DFT results

HfPtAl (P-62c) by r2SCAN → elongation of the Wulff polyhedron 1, particle flatness (Wulff model) 1.124, fraction of the Wulff shape covered by the predominant {hkl} family 44 %, area-averaged γ of the equilibrium crystal shape (ECS) 1.98 J/m^2, E_f of a 5 nm nanoparticle -0.851 eV atom⁻¹, sphericity (Wulff construction) 0.96
tetragonal Ga2Ca3O6 (I4/mmm) by r2SCAN → shear modulus 53 GPa, Young's modulus 141 GPa
tetragonal Pt2FeTi (I4/mmm), (213) surface by r2SCAN → specific surface energy 2.38 J/m^2
monoclinic Ca2O2F2 (C2/m) by r2SCAN → shear modulus 45 GPa, Young's modulus 116 GPa